DFT results

| crystal | space group | case | method | remark | result |
|---|---|---|---|---|---|
| Cs2ZrBr5I | I4mm | +1.6% biaxial strain in the (100) plane | rev-vdW-DF2 | - | energy relative to the unstrained cell 1.576 meV/atom; mean in-plane stress, positive in tension 0.414 GPa |
| BSe (boron monoselenide) | R-3m | -2% biaxial strain in the (0001) plane | rev-vdW-DF2 | - | energy relative to the unstrained cell 11.66 meV/atom; mean in-plane stress, positive in tension -5.898 GPa |
| L12 TiPd3 | Pm-3m | +3% uniaxial strain along [111], other dimensions held | LAK | - | energy relative to the unstrained cell 11.76 meV/atom; uniaxial stress, positive in tension 7.696 GPa |
| MgPb3Sn2Se6 | P3m1 | +5.4% shear strain between [11-20] and [1-100] | r2SCAN meta-GGA | doubtful: the cells may differ in a second way, such as a distortion that only some of them made, so their differences needn't come from the stated change | energy relative to the unstrained cell 5.796 meV/atom; shear stress 1.154 GPa |
| V-Rh compound VRh3 | Pm-3m | +2.4% uniaxial strain along [001] | PET-MAD-S 1.6 (machine-learned potential) | - | energy relative to the unstrained cell 6.747 meV/atom; uniaxial stress, positive in tension 6.717 GPa |
| LiVF6 | C2/m | +1.2% uniaxial strain along [001] | DFT (PBEsol) | - | energy relative to the unstrained cell 0.168 meV/atom; uniaxial stress, positive in tension 0.351 GPa |
| K3RbGe2As4 | Cm | -1% uniaxial strain along [100] | r2SCAN meta-GGA | - | energy relative to the unstrained cell 0.324 meV/atom; uniaxial stress, positive in tension -0.324 GPa |
| Zr4GeSi | I422 | -1.5% biaxial strain in the (100) plane | MACE-MPA-0 (machine-learned potential) | - | energy relative to the unstrained cell 6.185 meV/atom; mean in-plane stress, positive in tension -3.399 GPa |
| NaAlSe2 (sodium aluminum selenide) | C2 | +2.4% uniaxial strain along [010] | MACE-MPA-0 (machine-learned potential) | - | energy relative to the unstrained cell 1.360 meV/atom; uniaxial stress, positive in tension 0.491 GPa |
| MgCd3S4 | P-43m | -2.4% biaxial strain in the (001) plane, other dimensions held | MS2 | - | energy relative to the unstrained cell 13.23 meV/atom; mean in-plane stress, positive in tension -3.517 GPa |
| 2H-copper(I) aluminate | - | -3.6% biaxial strain in the (11-20) plane | DFT (PBEsol) | - | energy relative to the unstrained cell 42.12 meV/atom; mean in-plane stress, positive in tension -19.89 GPa |
| Al6P2AsSb3 | P3m1 | -1.5% biaxial strain in the (11-20) plane | vdW-DF3-opt2 | - | energy relative to the unstrained cell 4.646 meV/atom; mean in-plane stress, positive in tension -1.945 GPa |
| NaAg4Br5 (sodium silver bromide) | I4/mmm | +0.8% biaxial strain in the (001) plane | vdW-DF-C09 | - | energy relative to the unstrained cell 0.833 meV/atom; mean in-plane stress, positive in tension 0.670 GPa |
| Cs4AuHCl2 | P2/m | +0.5% uniaxial strain along [010] | DFT (PBEsol) | - | energy relative to the unstrained cell 0.035 meV/atom; uniaxial stress, positive in tension 0.055 GPa |
| KN3 (potassium azide) | R-3m | +4.5% shear strain between [1-100] and [11-20] | DFT (PBEsol) | - | energy relative to the unstrained cell 0.759 meV/atom; shear stress 0.268 GPa |
| wurtzite-derived Zn2PN3 | - | +1% uniaxial strain along [100] | DFT (PBEsol) | - | energy relative to the unstrained cell 0.870 meV/atom; uniaxial stress, positive in tension 2.685 GPa |